DFT results

With r²SCAN, we obtain for LaMgPd4Sb2 (#166) a resistivity–mean free path product along the worst axis of 53.7 ×10⁻¹⁶ Ω m².

With r²SCAN, we obtain for Zr2Zn2Al (#127) a resistivity–mean free path product along the worst axis of 21.3 ×10⁻¹⁶ Ω m².

Calculations on SrAgAuSn2 (#119) with r²SCAN yield a resistivity–mean free path product along the worst axis of 18.7 ×10⁻¹⁶ Ω m².

With r²SCAN, we obtain for Co5Ni (#8) a resistivity–mean free path product along the worst axis of 8.59 ×10⁻¹⁶ Ω m² and a spin polarization of the current of 64 %.

With r²SCAN, we obtain for K3LiZn2F9 (P-3m1) a resistivity–mean free path product along the worst axis of 218 ×10⁻¹⁶ Ω m² and a spin polarization of the current of -100 %.

Calculations on Mn2NiSb6 (#162) with r²SCAN yield a resistivity–mean free path product along the worst axis of 34.0 ×10⁻¹⁶ Ω m².

With r²SCAN, we obtain for ZrPd2Pt5 (I4/mmm) a resistivity–mean free path product along the worst axis of 20.4 ×10⁻¹⁶ Ω m².

Calculations on CaLaPd4Si4 (P4/mmm) with r²SCAN yield a resistivity–mean free path product along the worst axis of 12.8 ×10⁻¹⁶ Ω m².

With r²SCAN, we obtain for Ca5Ag2Sb (#140) a resistivity–mean free path product along the worst axis of 40.2 ×10⁻¹⁶ Ω m² and a spin polarization of the current of 23 %.

With r²SCAN, we obtain for AgAu2Zn2 (#127) a resistivity–mean free path product along the worst axis of 13.9 ×10⁻¹⁶ Ω m².

With r²SCAN, we obtain for Pd2CuAg3 (#2) a resistivity–mean free path product along the worst axis of 12.2 ×10⁻¹⁶ Ω m².

Calculations on Rb3Au7 (#65) with r²SCAN yield a resistivity–mean free path product along the worst axis of 65.4 ×10⁻¹⁶ Ω m².

Calculations on La2Mo2C3 (#12) with r²SCAN yield a resistivity–mean free path product along the worst axis of 38.7 ×10⁻¹⁶ Ω m².

With r²SCAN, we obtain for Sc3Zr3In2 (#47) a resistivity–mean free path product along the worst axis of 47.8 ×10⁻¹⁶ Ω m².

Calculations on Sr2Pd3Zn5 (#72) with r²SCAN yield a resistivity–mean free path product along the worst axis of 21.7 ×10⁻¹⁶ Ω m².

With r²SCAN, we obtain for Cu2Au3Zn (#65) a resistivity–mean free path product along the worst axis of 8.81 ×10⁻¹⁶ Ω m².

Calculations on Fe8Co (#139) with r²SCAN yield a resistivity–mean free path product along the worst axis of 10.6 ×10⁻¹⁶ Ω m² and a spin polarization of the current of 50 %.

With r²SCAN, we obtain for TiZnAl6 (P4/mmm) a resistivity–mean free path product along the worst axis of 15.1 ×10⁻¹⁶ Ω m².

With r²SCAN, we obtain for Nb6WMn (I4/mmm) a resistivity–mean free path product along the worst axis of 13.4 ×10⁻¹⁶ Ω m².

Calculations on La6Ag2ON (#14) with r2SCAN+rVV10 yield a resistivity–mean free path product along the worst axis of 34.0 ×10⁻¹⁶ Ω m².

With r²SCAN, we obtain for Y2FePdC (#123) a resistivity–mean free path product along the worst axis of 18.4 ×10⁻¹⁶ Ω m².

With r²SCAN, we obtain for Pd7SnAs2 (I4/mmm) a resistivity–mean free path product along the worst axis of 23.1 ×10⁻¹⁶ Ω m².

With r²SCAN, we obtain for Sc3ZrSn (#11) a resistivity–mean free path product along the worst axis of 63.3 ×10⁻¹⁶ Ω m².

With r²SCAN, we obtain for Ba5In2Al3Sn (#187) a resistivity–mean free path product along the worst axis of 60.5 ×10⁻¹⁶ Ω m².

Calculations on La6SnTe5 (#12) with r2SCAN+rVV10 yield a resistivity–mean free path product along the worst axis of 21.8 ×10⁻¹⁶ Ω m².

With r²SCAN, we obtain for Cr2FeC (#62) a resistivity–mean free path product along the worst axis of 28.7 ×10⁻¹⁶ Ω m² and a spin polarization of the current of -5 %.

Calculations on Ag4SbTe4 (C2/m) with r2SCAN+rVV10 yield a resistivity–mean free path product along the worst axis of 129 ×10⁻¹⁶ Ω m².

Calculations on In4Sb3Se (I-42m) with r2SCAN+rVV10 yield a resistivity–mean free path product along the worst axis of 54.5 ×10⁻¹⁶ Ω m².

Calculations on La6Pd2Ga (#71) with r²SCAN yield a resistivity–mean free path product along the worst axis of 29.7 ×10⁻¹⁶ Ω m².

With r²SCAN, we obtain for Ca2ScIrO6 (P21/c) a resistivity–mean free path product along the worst axis of 42.1 ×10⁻¹⁶ Ω m² and a spin polarization of the current of -100 %.

With r²SCAN, we obtain for Y2Au3Sn (Pmm2) a resistivity–mean free path product along the worst axis of 36.4 ×10⁻¹⁶ Ω m².

With r²SCAN, we obtain for LaAu3Al4 (P4/mmm) a resistivity–mean free path product along the worst axis of 26.2 ×10⁻¹⁶ Ω m².